DFT results

| formula | space group | theory | result |
|---|---|---|---|
| Nb2NCl2 | R-3m | r²SCAN | r.m.s. velocity on the Fermi surface 3.39 10⁵ m/s; average in-plane plasma frequency (r2SCAN) 4.16 eV |
| B19 NbPt | - | r²SCAN | r.m.s. velocity on the Fermi surface 4.93 10⁵ m/s |
| CaPaP2 | Fd-3m | r²SCAN | r.m.s. velocity on the Fermi surface 2.43 10⁵ m/s |
| Mn₃CuAg | #129 | r²SCAN | r.m.s. velocity on the Fermi surface 4.17 10⁵ m/s |
| W₂MnB₂ | #127 | r²SCAN | r.m.s. velocity on the Fermi surface 4.60 10⁵ m/s |
| SrAg2Sb2 | I4/mmm | r²SCAN | r.m.s. velocity on the Fermi surface 8.05 10⁵ m/s; middle plasma frequency divided by the lowest 3.2 |
| RaZr₄S₈ | #10 | r²SCAN | r.m.s. velocity on the Fermi surface 4.21 10⁵ m/s; middle plasma frequency divided by the lowest 4.9 |
| TaSi | #63 | r²SCAN | r.m.s. velocity on the Fermi surface 6.39 10⁵ m/s |
| Hf₂TiSb | #82 | r²SCAN | r.m.s. velocity on the Fermi surface 1.53 10⁵ m/s |
| LuB₁₂ | #225 | r²SCAN | r.m.s. velocity on the Fermi surface 10.91 10⁵ m/s |
| LiMnTe₂ | #156 | r²SCAN | r.m.s. velocity on the Fermi surface 4.30 10⁵ m/s; majority-spin plasma frequency squared minus minority-spin plasma frequency squared 6.3 eV² |
| Hf₂V₂AlC₂N | #194 | r²SCAN | r.m.s. velocity on the Fermi surface 1.71 10⁵ m/s |
| TaAl | #123 | r²SCAN | r.m.s. velocity on the Fermi surface 7.14 10⁵ m/s |
| TaIr₂B₂ | #9 | r²SCAN | r.m.s. velocity on the Fermi surface 2.72 10⁵ m/s |
| Y₂WRuB₄ | #31 | r²SCAN | r.m.s. velocity on the Fermi surface 1.65 10⁵ m/s |
| cubic antiperovskite Mn₃InN | - | r²SCAN | r.m.s. velocity on the Fermi surface 4.31 10⁵ m/s; majority-spin plasma frequency squared minus minority-spin plasma frequency squared 3.4 eV² |
| Th₂Zr₃Si₄ | #14 | r²SCAN | r.m.s. velocity on the Fermi surface 2.41 10⁵ m/s; middle plasma frequency divided by the lowest 1.3 |
| HfNiSb | #62 | r²SCAN | r.m.s. velocity on the Fermi surface 3.54 10⁵ m/s |
| Nb₅Ge₂B | #140 | r²SCAN | r.m.s. velocity on the Fermi surface 3.67 10⁵ m/s |
| TaNb2Pd2 | I4/mmm | r²SCAN | r.m.s. velocity on the Fermi surface 4.64 10⁵ m/s |
| FeRh3 | Cmmm | r²SCAN | r.m.s. velocity on the Fermi surface 4.39 10⁵ m/s |
| MgCo₄Ge₆ | #121 | r²SCAN | r.m.s. velocity on the Fermi surface 4.22 10⁵ m/s |
| LaPt3B | P4mm | r²SCAN | r.m.s. velocity on the Fermi surface 8.44 10⁵ m/s |
| YCoAl₂ | #63 | r²SCAN | r.m.s. velocity on the Fermi surface 3.46 10⁵ m/s |
| Mo₃P | #121 | r²SCAN | r.m.s. velocity on the Fermi surface 2.27 10⁵ m/s |
| VFe2 | I4/mmm | r²SCAN | r.m.s. velocity on the Fermi surface 4.95 10⁵ m/s; majority-spin plasma frequency squared minus minority-spin plasma frequency squared 3.1 eV² |
| Ti5CoGa4 | P4/mmm | r²SCAN | r.m.s. velocity on the Fermi surface 3.37 10⁵ m/s; largest plasma frequency divided by the smallest 1.79 |
| Mn₅C₂ | #15 | r²SCAN | r.m.s. velocity on the Fermi surface 2.16 10⁵ m/s; majority-spin plasma frequency squared minus minority-spin plasma frequency squared -0.6 eV² |
| Y₅Ru₂ | #15 | r²SCAN | r.m.s. velocity on the Fermi surface 2.02 10⁵ m/s |
| CaNi2Pt3 | P6/mmm | r²SCAN | r.m.s. velocity on the Fermi surface 3.96 10⁵ m/s; majority-spin plasma frequency squared minus minority-spin plasma frequency squared 0.0 eV² |
| Ta₃Mo₂Se₂ | #139 | r²SCAN | r.m.s. velocity on the Fermi surface 5.51 10⁵ m/s; average in-plane plasma frequency (r2SCAN) 4.52 eV |
| Ca2Ga2Te | R-3m | r²SCAN | r.m.s. velocity on the Fermi surface 5.29 10⁵ m/s; middle plasma frequency divided by the lowest 1.8 |